First-principles data

Task: estimate the HSE06 result for RaAlInTe₄ (space group I222) (under uniaxial strain of -1.2% in the [100] direction) (remark: without LO-TO splitting).
Answer: highest Γ-point phonon frequency 316 cm⁻¹